Calculated properties

Task: estimate the r2SCAN meta-GGA result for AlCaLa2 (P4mm).
Answer: cell volume per atom 33 Å³/atom